{"compound": "orthorhombic Ag2CuSn", "space_group": "Pmn2_1", "method": "DFT-PBEsol", "average DOS within approximately ±0.4 eV of the Fermi level [states/eV per atom]": 0.260}
{"compound": "monoclinic Sc2O3", "space_group": "C2/m", "system": "(100) face, slab thickness = 5.6 Å", "method": "PW91", "remark": "doubtful: it includes the strain energy of another functional's geometry", "E_surf [J/m2]": 0.86}
{"compound": "rhombohedral MnS", "space_group": "R-3m", "system": "neutral missing manganese atom (VMn), 28-atom supercell", "method": "DFT-r2SCAN", "average outward displacement of the defect's nearest neighbors [angstrom]": 0.124, "largest displacement of a host atom [angstrom]": 0.133}
{"compound": "hexagonal Al2CO", "space_group": "P-6m2", "system": "(11-20) face, slab thickness = 5.2 Å", "method": "HSE06@PBE", "E_vac − E_CBM [eV]": 2.77}
{"compound": "In3Se2S", "space_group": "Cm", "method": "rev-vdW-DF2", "electron effective mass [mₑ]": 0.07}
{"compound": "CoPd2Ni3", "space_group": "Amm2", "system": "(010) surface, 3.7 Å film", "method": "WC", "electron work function [eV]": 4.74}
{"compound": "tetragonal ordered W0.5Mo0.5O3", "space_group": "P4mm", "system": "nitrogen-on-oxygen substitution (NO) (next to 1 W), substituted fraction x = 1/24", "method": "DFT-PBE", "unit cell dimension a [angstrom]": 5.327, "unit cell dimension c [angstrom]": 4.075, "average distance from the impurity site to its closest neighbour [angstrom]": 1.793, "lattice volume change on a per-atom basis [%]": -0.020}
{"compound": "rhombohedral ordered Mg0.8Cd0.2Se", "space_group": "R3m", "method": "AM05", "directionally averaged hole effective mass (harmonic mean) [mₑ]": 0.487}